Zn₇S₄Se₃ in #146, P substituting for Se, 1 in every 6 substituted | N12 | computed maximum bandgap in the neighbourhood of the Fermi energy: 2.015 eV | computed HOMO-LUMO gap: 0.000 eV
In₃Ga₄P₅As₂ in #8 | HISS | computed maximum bandgap in the neighbourhood of the Fermi energy: 1.425 eV | computed HOMO-LUMO gap: 1.425 eV
stannite CZGS in #121, Bi substituting for Cu, 1 in every 10 substituted | DFT (r2SCAN) | computed maximum bandgap in the neighbourhood of the Fermi energy: 0.501 eV | computed HOMO-LUMO gap: 0.000 eV [expt.: undoped Cu2ZnGeS4 (stannite, I-42m): band gap = 2.25 eV (300 K, direct)]
PbSnS₂ in #12, neutral Sn vacancy (site 3 of 3), 48 atoms per supercell | hybrid DFT (HSE06) (remark: doubtful: the cells may differ in a second way, such as a distortion that only some of them made, so their differences needn't come from the stated change) | computed maximum bandgap in the neighbourhood of the Fermi energy: 0.239 eV | computed HOMO-LUMO gap: 0.022 eV [expt.: undoped PbSnS2 (Pnma): optical gap = 1.05 eV]
Ba₂TlNbO₆ in #12 | BLYP | computed maximum bandgap in the neighbourhood of the Fermi energy: 2.118 eV | computed HOMO-LUMO gap: 2.118 eV
YAuO2 in P63/mmc, La substituting for Y, 1 in 8 | rVV10 | computed maximum bandgap in the neighbourhood of the Fermi energy: 2.521 eV | computed HOMO-LUMO gap: 2.521 eV
BaMnWO₆ in #149, neutral He in an interstitial position, 27 atoms per supercell | DD-RSH-CAM | computed maximum bandgap in the neighbourhood of the Fermi energy: 4.297 eV | computed HOMO-LUMO gap: 4.297 eV | net spin magnetization integrated over the cell: 9 Bohr magnetons | largest on-site spin moment: 3.283 Bohr magnetons
Cu₃TaSe₂Te₂ in #35, Ag substituting for Cu (site 2 of 2), 1 in every 12 substituted | B1WC | computed maximum bandgap in the neighbourhood of the Fermi energy: 2.048 eV | computed HOMO-LUMO gap: 2.048 eV
karrooite (magnesium dititanate) | BLYP | computed maximum bandgap in the neighbourhood of the Fermi energy: 2.928 eV | computed HOMO-LUMO gap: 2.928 eV [expt.: band gap = 3.6 eV (298 K)]
BeCu₂SiS₄ in #121 | hybrid DFT (HSE06) | computed maximum bandgap in the neighbourhood of the Fermi energy: 2.757 eV | computed HOMO-LUMO gap: 2.757 eV
InGa₃Al₂As₆ in #5, Tl substituting for Ga (site 1 of 2), 1 in every 12 substituted | DFT (PBEsol) | computed maximum bandgap in the neighbourhood of the Fermi energy: 0.606 eV | computed HOMO-LUMO gap: 0.606 eV
ordered YSc₁.₅In₁.₅N₄ in #115, P substituting for N (next to 2 In, 2 Sc and 2 Y), 1 in every 16 substituted | HSEsol | computed maximum bandgap in the neighbourhood of the Fermi energy: 0.750 eV | computed HOMO-LUMO gap: 0.750 eV
Sb₂SSeTe, neutral Se antisite on the S site (site 2 of 2) in a sheet, 20 atoms per supercell | HSEsol | computed maximum bandgap in the neighbourhood of the Fermi energy: 0.812 eV | computed HOMO-LUMO gap: 0.812 eV
Ga7P3As4 in R3, Bi substituting for As (site 2 of 2), 1 in 8 | DD-RSH-CAM | computed maximum bandgap in the neighbourhood of the Fermi energy: 1.582 eV | computed HOMO-LUMO gap: 1.582 eV
Sn₃S₄Se₂, P substituting for Se in a sheet, x_P = 25% | PBEsol+D3 (remark: doubtful) | computed maximum bandgap in the neighbourhood of the Fermi energy: 0.589 eV
NaMgSb in P4/nmm, Ca substituting for Mg, 1 in 16 | HSE12 | computed maximum bandgap in the neighbourhood of the Fermi energy: 1.801 eV | computed HOMO-LUMO gap: 1.801 eV
LiCa₃SbO₆ in #167, Sn substituting for Sb, 1 in every 4 substituted | hybrid DFT (HSE06) | computed maximum bandgap in the neighbourhood of the Fermi energy: 4.820 eV | computed HOMO-LUMO gap: 0.520 eV | net spin magnetization integrated over the cell: 1 Bohr magnetons | largest on-site spin moment: 0.156 Bohr magnetons
HfSTe in P21/m, neutral Hf vacancy, 24-atom cell | HSE06+D3(BJ) | computed maximum bandgap in the neighbourhood of the Fermi energy: 1.349 eV | computed HOMO-LUMO gap: 1.349 eV
MgCdZn₄O₆ in #143, neutral O vacancy (next to 1 Cd, 1 Mg and 2 Zn), 36 atoms per supercell | DD-PBE0 | computed maximum bandgap in the neighbourhood of the Fermi energy: 3.121 eV | computed HOMO-LUMO gap: 3.121 eV
Sc₃GaAl₂N₆ in #6, neutral Sc vacancy (site 1 of 3), 24 atoms per supercell | DD-r²SCANH (remark: doubtful: the moment doesn't fit the electron count, so bands are partly filled on this k-mesh) | computed maximum bandgap in the neighbourhood of the Fermi energy: 1.576 eV | computed HOMO-LUMO gap: 0.000 eV | net spin magnetization integrated over the cell: 2.75 Bohr magnetons | largest on-site spin moment: 0.654 Bohr magnetons
Sr₄RuGaO₈ in #65, Na substituting for Sr (site 2 of 2), x_Na = 25% | DFT (PBEsol) (remark: not the ground state) | computed maximum bandgap in the neighbourhood of the Fermi energy: 1.448 eV | computed HOMO-LUMO gap: 0.000 eV
CsCuCdSe₂ in #67, I substituting for Se, 1 in every 12 substituted | HISS | computed maximum bandgap in the neighbourhood of the Fermi energy: 1.111 eV | computed HOMO-LUMO gap: 0.559 eV | net spin magnetization integrated over the cell: 1 Bohr magnetons | largest on-site spin moment: 0.154 Bohr magnetons
potassium pentaselenide in #12, neutral Se vacancy (5-fold site), 28 atoms per supercell | DSH | computed maximum bandgap in the neighbourhood of the Fermi energy: 1.893 eV | computed HOMO-LUMO gap: 1.893 eV
magnesium boron nitride in #194, Se substituting for B, x_Se = 12.5% | hybrid DFT (HSE06) (remark: doubtful) | computed maximum bandgap in the neighbourhood of the Fermi energy: 1.473 eV